DFT (r2SCAN) predicts that Sc5Ir2Au2 in Cmce, #64 has an Ir–Ir nearest-neighbor distance of 2.62 Å, a shortest Sc–Ir bond length of 2.69 Å and a shortest Sc–Au bond length of 2.82 Å.
DFT (r2SCAN) gives Ag2Zn3Al4 in P3m1, #156 a shortest Ag–Al bond length of 2.64 Å, a shortest Zn–Al bond length of 2.73 Å and a shortest Ag–Zn bond length of 2.75 Å.